When Cd1 Cl4 Cu1 H8 O4 (space group P-1, No. 2) is calculated with HLE16, the max. atomic spin moment ms is 0.466 μB.
We ran PET-OMat-S (machine-learned potential) on the (100) surface of SrPdNiGa5 (space group Imm2) (10.0 Å film) and found that its surface formation energy is 0.80 J/m².
We ran MS-B86bl on tungsten incorporated on the silicon sublattice (WSi) in orthorhombic silicon disulfide (space group Ibam, No. 72) (1 in 16) (remark: doubtful: it includes the strain energy of another functional's geometry) and found that its energy of substitution is 3.04 eV.
We ran HSE06 on Si2 Ta1 Zr2(100) (space group P4/mbm, No. 127) (17.1 Å film) and found that its work function φ is 3.69 eV.
When iridium incorporated on the platinum sublattice (IrPt) in L12 MnPt3 (1 in 24) is calculated with PBEsol, the near-Fermi-level density of states (DOS, window half-width ≈ 0.4 eV) is 0.859 states/eV per atom, the spin polarisation near the Fermi level is 39.62 % and the max. atomic spin moment ms is 3.773 μB.
We ran HSE06 on boron incorporated on the carbon sublattice (B_C) (next to 3 V and 3 Zr) in C2 In2 V1 Zr3 (space group P3m1, No. 156) (1 in 8) (remark: doubtful: it includes the strain energy of another functional's geometry) and found that its energy of substitution is -0.09 eV.
We ran PET-OMat-S (machine-learned potential) on Sb substituting for Ta in 2H-TaSe2 (space group P63/mmc) (1 in 8) (remark: doubtful: it includes the strain energy of another functional's geometry) and found that its energy of substitution is 3.34 eV.
We ran MACE-MPA-0 (machine-learned potential) on La4Ru4SnGeSi2 (space group I4mm) and found that its mean atomic volume is 22.7 A^3/atom.